NiPt (R-3m) by MEAM (force field) -> energy relative to the P2 phase 25.78 meV per atom
SnGe (P63mc) by PET-MAD-S 1.6 (machine-learned potential) -> energy relative to the P2 phase -253.9 meV per atom
TiVO4 (Imm2) by RPBE (remark: doubtful: it includes the strain energy of another functional's geometry) -> energy relative to the P2 phase 98.83 meV per atom